DFT results

An O atom (bonded to 3 In and 1 Zn; 3.50 Å from the defect) at an O vacancy holding one H (charge -1; as H on metal; the missing O was bonded to 1 In, 1 Ga and 1 Zn; nearest metals Ga at 1.6 Å, In at 1.9 Å, Zn at 1.9 Å, Ga at 3.2 Å and In at 3.5 Å) in a-InGaZnO4 cooled at a rate of 3 × 10¹² K/s was studied in r²SCAN (remark: such values missed their lab check; a learned potential made the glass; metals trap two of the electrons, and in HSE06 such forms are almost never as stable as charge +1; includes a lasting rearrangement of the glass; the sign means little, as η is near 1), where its ¹⁷O quadrupole coupling constant (C_Q) equals 2.16 MHz and its asymmetry ηQ of the quadrupole coupling tensor equals 0.90.
Within r2SCAN+rVV10//rev-vdW-DF2, SiH3OCH(CH3)2* dissociation to SiH2OCH(CH3)2* + H* on the Ti5Si3(0001) surface exposing both Si and Ti (remark: not checked against measurements; run without spin, with rev-vdW-DF2's change with spin added; the program warned about an electronic state) is found to have a ΔrE for separately adsorbed species of -1.05 eV.
Within r2SCAN+rVV10, the etch step (*N)2(*NH)Hf(NH2) + HCl(g) → (*N)2(*NH)HfCl + NH3(g) (HCl replacing NH2; Hf in place of the reacting Si atom; the site also has a dative bond to *NH) on (0001) face of beta-Si3N4 carrying 6.0 NH2 and 6.0 NH groups per square nanometer (periodic slab with a lateral area of 1.50 nm²) (remark: this method missed its lab check on barriers; a barrierless path may exist; a higher saddle may lie on the way; the saddle covers only a later part of the step; the saddle may be that of another motion) is found to have an Ea from the start of the path of 0.37 eV, a transition-state energy relative to the separated reactants of -1.61 eV and an overall energy barrier (largest increase from any state to a subsequent one, including desorption) of 0.53 eV.
Within HSE, a V_O–2H complex near the Si4O5N2/Si(001) interface (d_int = 0.6 Å (in Si, from interface #2)) (remark: one site in one model; a nearby site is lower; a lower state of another sort isn't counted; not checked against measurements) is found to have a binding energy (positive if bound) relative to 2 separate atoms of interstitial H 5.5 Å into the Si (Fermi level at the VBM of Si) of 1.30 eV, a binding energy (positive if bound) relative to 2 separate atoms of interstitial H 5.5 Å into the Si (Fermi level at mid-gap of Si) of 2.43 eV and a binding energy (positive if bound) relative to 2 separate atoms of interstitial H 5.5 Å into the Si (Fermi level at the CBM of Si) of 2.38 eV.
An ordered monolayer of the carboxylic acid C11H5F17O2 (R-COOH → RCOO* + ½ H2, R = 1H,1H,2H,2H-perfluorodecyl) on bare Al(111) surface (molecular coverage 3.63 nm⁻², 1 per periodic cell) was studied in rev-vdW-DF2 (remark: not checked against measurements), where its bare-substrate work function equals 4.30 eV.
Within PBEsol with a finer k-mesh on r2SCAN+rVV10 geometries, an orthorhombic (Pca2_1) ZrO2(001) ferroelectric capacitor with Mo(110) electrodes at zero bias (8 cation planes thick, bcc Mo strained to fit the film, abrupt single-domain model, polarization counted from cubic fluorite, with 1/2 N added for each outermost cation at its top interface) (remark: not checked against measurements) is found to have an energy difference between the two polarisation directions (upward minus downward) of 0.06 J m⁻².
Within HSE06 on r2SCAN geometries, the recoil ejection of H from the surface of Si(110), with one H on each top Si atom, then modified (added HCl: 2.4 per nm²) (kick along the outward normal to the H atom, which has 1 H-Si bond to the surface and is outermost, 1.25 nm² cell at 0 K) (remark: the same calculation in r2SCAN missed its lab check on differences between elements' cohesive energies) is found to have a single-point removal energy of neutral H with no geometry optimization of 3.71 eV.
The removal of one surface atom as CBr2(g) on diamond(100)-(2×1), with one H on each dimer atom, after replacing 7.9 H per nm² by Br (1.01 nm² cell) was studied in rev-vdW-DF2//r2SCAN+rVV10 (remark: not checked against measurements; an upper bound), where its E_rem, lowest value among the sites found, any ligands sourced from the surface equals 8.30 eV.